{"compound": "K2HgSiSe4", "space_group": "I-42m", "system": "-2.4% uniaxial strain along [001]", "method": "PET-MAD-S 1.6 (machine-learned potential)", "energy relative to the unstrained cell [meV/atom]": 3.518, "uniaxial stress, positive in tension [GPa]": -1.686}
{"compound": "HfMgNi4", "space_group": "F-43m", "method": "HSE06", "energy of formation [eV per atom]": -0.31}
{"compound": "CoPdPt2", "space_group": "P4/mmm", "method": "EAM (force field)", "volume [Å³ per atom]": 13.8}
{"compound": "yttrium fluorosulfide", "space_group": "Pnma", "system": "-1% biaxial strain parallel to (001)", "method": "r2SCAN+D3(BJ)", "energy relative to the unstrained cell [meV/atom]": 1.506, "mean in-plane stress, positive in tension [GPa]": -1.235}
{"compound": "PoSe4Te", "space_group": "P2/m", "method": "r2SCAN+D3(BJ)", "lattice constant a [Å]": 6.915, "lattice constant b [Å]": 3.999, "lattice constant c [Å]": 12.59, "density [g/cm³]": 6.326, "mean distance to the nearest neighbour [Å]": 2.830, "β of the conventional cell [°]": 100.4}
{"compound": "ordered Sr0.75Ca0.25H2", "space_group": "I4/mmm", "method": "SOGGA", "volume [Å³ per atom]": 15.3}
{"compound": "Ba2Br2MgS2", "space_group": "I4/mmm", "method": "SevenNet-0 (machine-learned potential)", "volume [Å³ per atom]": 30.6}
{"compound": "Cs2AlF5", "space_group": "P4/mmm", "method": "WC", "calculated smallest direct gap [eV]": 6.288}
{"compound": "Al5Nb", "space_group": "P6322", "method": "AM05", "density of states within about 0.4 eV of the Fermi level [states/eV per atom]": 0.573}
{"compound": "B3N2As", "space_group": "I-4m2", "method": "LDA", "calculated smallest direct gap [eV]": 1.013}
{"compound": "Pb5S2SeTe2", "space_group": "C2/m", "method": "WC", "remark": "doubtful", "mean electron mass [electron masses]": 0.13}
{"compound": "gamma-magnesium orthosilicate", "system": "(110) in-plane biaxial strain of +3%, no out-of-plane cell relaxation", "expt.": "unstrained Mg2SiO4 (forsterite, Pnma): band gap = 8.7 eV (300 K, normal-incidence specular reflectance)", "method": "CAM-B3LYP", "calculated band gap [eV]": 9.61}
{"compound": "GeSi2", "space_group": "I-4m2", "method": "PBEsol", "elastic Debye temperature [K]": 496.8}
{"compound": "Zn5HgS2Te4", "space_group": "P3m1", "method": "r²SCAN", "calculated smallest direct gap [eV]": 0.213}
{"compound": "NiCo3", "space_group": "Pmmm", "method": "r²SCAN", "net moment [μB per atom]": 1.57}
{"compound": "W5Mo3", "space_group": "P-4m2", "method": "PBEsol", "shear modulus (Hill average) [GPa]": 129.8, "Young's modulus (Hill average) [GPa]": 340.5, "elastic constant C11 [GPa]": 585.7, "elastic constant C12 [GPa]": 157.5, "elastic constant C13 [GPa]": 161.8, "elastic constant C33 [GPa]": 578.7}